optB88-vdW//rev-vdW-DF2 gives cyclo[CH2CH2CH2CH2CH] adsorbed on Si-terminated C49-TiSi2(021) (axes a < c < b) (remark: the same calculation in rev-vdW-DF2 missed its lab check) a reaction energy of formation from gaseous CH4 and gaseous H2 of 2.98 eV. hybrid DFT (HSE06) predicts that a-InGaZnO (In:Ga:Zn = 1:1:2) with one O atom replaced by N (arithmetic mean of 3 sites, each with 2 In and 2 Zn adjacent to the defect anion, EF at the CB edge, μ set by ½N2 and ½O2) (remark: a learned potential made the glass; not checked against measurements, and a related check on crystals missed) has an E_f (q = -1) of 3.72 eV.